First-principles data

TASK run on CaGa₂Mg in P4/mmm, #123, Pb_Ga, substituted fraction x = 1/16 finished: D(E) averaged from about 0.4 eV below to about 0.4 eV above EF = 0.278 states/eV per atom
r2SCAN run on Ba₆MoO₁₂W in R3̄, #148 finished: cell volume per atom = 18 Å³ per atom